Simulation summary

Compound, System, Functional, Remark, Result
amorphous InGaZnO₄ with 6.9 OH/nm², "reaction O-H* + Ru(tmm)(CO)3 → O-Ru(CO)3(tmm·H)* (Ru(tmm)(CO)3 = tricarbonyl(trimethylenemethane)ruthenium) at a full inhibitor layer of butanethiol (bound by BuSH + OH* → C4H9S* + H2O; 5.2 per nm²), less one molecule per cell,, 1.16 nm² supercell", r2SCAN+rVV10, "not checked against measurements; a higher saddle may lie on the way; from a constrained structure, not a true saddle; one patch of a glass that a learned potential made; the slab has a lower form", "transition-state energy (relative to the separated reactants) 2.51 eV; activation barrier (from the adsorbed state) 3.00 eV; shift of the transition-state energy by the inhibitor (inhibited less uninhibited surface, each at its best site) 2.22 eV"
clean Ru(0001) surface, "reaction Hf(NMe2)4 → Hf(NMe2)3* + NMe2* (Hf(NMe2)4 = tetrakis(dimethylamido)hafnium) at a full inhibitor layer of CF3COOH (bound by CF3COOH → C2O2F3* + ½ H2; 6.3 per nm²), 1.57 nm² supercell", optB88-vdW//r2SCAN+rVV10, "not checked against measurements; from a constrained structure, not a true saddle; its electronic state is in doubt; the inhibitors move aside, over an unknown barrier", "transition-state energy (relative to the separated reactants) 5.23 eV; shift of the transition-state energy by the inhibitor (inhibited less uninhibited surface, each at its best site) 7.79 eV"
amorphous Si3N4 with 4.3 NH2 and 4.3 NH per nm², "reaction [CH2O3S]H* + RuO4 → [CH2O3S]ORuO2(OH)* at a full inhibitor layer of methanesulfonic acid (bound by MeSO3H + NH2* → CH3SO3* + NH3; 3.4 per nm²), less one molecule per cell,, 1.16 nm² cell", rev-vdW-DF2//r2SCAN+rVV10, not checked against measurements; an unconfirmed saddle; its edge-sharing tetrahedra may be unusually reactive; one patch of a glass that a learned potential made; the slab has a lower form, transition-state energy (relative to the separated reactants) 0.75 eV; activation barrier (from the adsorbed state) 1.33 eV
phosphosilicate glass with one P to eight Si (modelled as Si32P4O74), "reaction P=O + NH3 → P(NH2)-OH of one molecule with one P=O bond, at one 1.46 Å bond picked as typical, with the attacked P bonded to O at 1.46, O at 1.55, O at 1.57 and O at 1.58 Å, and the double bond's O to 1 P", r2SCAN on r2SCAN+rVV10 geometries, "barely checked against measurements; the glass is a bond-switching model; probably about 0.2 eV too low, to judge by coupled cluster on molecules", transition-state energy (relative to the free gas and the empty glass) 1.78 eV
H-free amorphous silicon oxycarbide with 9 at.% C (Si₄₂C₁₀O₆₄ model), "reaction Si-O + HF → Si-F + H-O of one molecule with one Si-O bond, one typical bond, r = 1.6 Å, θ(Si–O–Si) = 131°, nearest neighbors of attacked Si: 3 O and 1 C, of leaving O: 2 Si", r2SCAN on r2SCAN+rVV10 geometries, "barely checked against measurements; the glass is a bond-switching model; probably about 0.2 eV too low, to judge by coupled cluster on molecules; the attacked bond doesn't fully break; a higher saddle may lie on the way", transition-state energy (relative to the free gas and the empty glass) 1.25 eV; activation barrier (from the molecule's lowest state beside the bond) 1.54 eV
methyl-functionalized amorphous SiO₂ (model of SiOCH) with 2.8 Si-CH₃/nm² and 1.4 OH/nm², "reaction O-H* + Ru(tmm)(CO)3 → O-Ru(CO)3(tmm·H)* (Ru(tmm)(CO)3 = tricarbonyl(trimethylenemethane)ruthenium) at a full inhibitor layer of butyl(dimethylamino)dimethylsilane (bound by SiMe2(nBu)(NMe2) + H* → SiC6H15* + C2H7N; 0.7 per nm²), 1.45 nm² supercell", r2SCAN+rVV10, not checked against measurements; a higher saddle may lie on the way; an unconfirmed saddle; one patch of a glass that a learned potential made; the slab may have a lower form, "transition-state energy (relative to the separated reactants) 0.98 eV; activation barrier (from the adsorbed state) 1.62 eV; shift of the transition-state energy by the inhibitor (inhibited less uninhibited surface, each at its best site) 0.52 eV"
amorphous Al2O3 with 7.2 OH per nm², "reaction O-H* + MoO2Cl2 → O-MoO2Cl* + HCl at a full inhibitor layer of hexanethiol (bound by HexSH + OH* → C6H13S* + H2O; 4.5 per nm²), less one molecule per cell,, 1.11 nm² cell", optB88-vdW//r2SCAN+rVV10, "not checked against measurements; from a constrained structure, not a true saddle; one patch of a glass that a learned potential made; the slab has a lower form", transition-state energy (relative to the separated reactants) 0.32 eV; activation barrier (from the adsorbed state) 0.96 eV
Si₀.₅Ge₀.₅(100) (2×1) reconstruction with one Cl on each atom of the dimers, "etch step (*Si)SiCl3 + Cl(g) → *Si• + SiCl4(g) (Cl• breaking the last Si-Si back bond; once the site has reacted with 2 Cl2), 1.22 nm² surface cell", RPBE//r2SCAN+rVV10, r2SCAN+rVV10 missed its lab check on barriers; includes the strain of a crowded layer; one random arrangement of the alloy; semilocal DFT tends to lower or remove radicals' barriers; without the halogen atom's spin-orbit coupling, transition-state energy (relative to the separated reactants) 0.38 eV
"wurtzite-structure (B4) CoO(0001) with 5.7 bridging OH per nm², standing in for the native oxide of cobalt", "reaction O-H* + Ru(tmm)(CO)3 → O-Ru(CO)3(tmm·H)* (Ru(tmm)(CO)3 = tricarbonyl(trimethylenemethane)ruthenium) at a full inhibitor layer of acetic acid (bound by AcOH + OH* → C2H3O2* + H2O; 5.7 per nm²), less one molecule per cell,, 1.40 nm² supercell", HSE06-D3(BJ)//r2SCAN+rVV10, not checked against measurements; a higher saddle may lie on the way; an unconfirmed saddle, "transition-state energy (relative to the separated reactants) 1.18 eV; activation barrier (from the adsorbed state) 1.87 eV; shift of the transition-state energy by the inhibitor (inhibited less uninhibited surface, each at its best site) 0.81 eV"
"hydroxylated m-ZrO₂(1̄11), bridging OH coverage 4.5 nm⁻²", "reaction [C4H8O]H* + Ru(EtCp)2 → [C4H8O]Ru(EtCp)* + EtCpH (Ru(EtCp)2 = bis(ethylcyclopentadienyl)ruthenium) at a full inhibitor layer of butanal (bound by butanal + H* → C4H9O*; 3.0 per nm²), 1.33 nm² supercell", rev-vdW-DF2//r2SCAN+rVV10, "not checked against measurements; from a constrained structure, not a true saddle", transition-state energy (relative to the separated reactants) 1.44 eV; activation barrier (from the adsorbed state) 1.98 eV
amorphous SiCN:H dielectric whose H atomic fraction is 39% (represented by Si₃₆N₂₂C₂₈H₅₄), "reaction Si-H + NH3 → Si-NH2 + H2 of one molecule with one Si-H bond, at one 1.49 Å bond picked for a low product, with the attacked Si bonded to 1 H, 2 N and 1 C, and the leaving H to 1 Si", r2SCAN+rVV10, "barely checked against measurements; the glass is a bond-switching model; other bonds change too; probably about 0.2 eV too low, to judge by coupled cluster on molecules", transition-state energy (relative to the free gas and the empty glass) 1.14 eV; activation barrier (from the molecule's lowest state beside the bond) 1.47 eV
Si₃₂C₁₆O₄₈H₃₂ model of organosilicate glass (SiCOH) in which one bridge in four is CH₂, "reaction Si-O + HF → Si-F + H-O of one molecule with one Si-O bond, one representative site, d(Si–O) = 1.63 Å, ∠Si–O–Si = 144°, attacked Si bound to 4 O, leaving O to 2 Si", r2SCAN+rVV10, "barely checked against measurements; the glass is a bond-switching model; probably about 0.2 eV too low, to judge by coupled cluster on molecules; the highest of 2 saddles", transition-state energy (relative to the free gas and the empty glass) 1.02 eV; activation barrier (from the molecule's lowest state beside the bond) 1.53 eV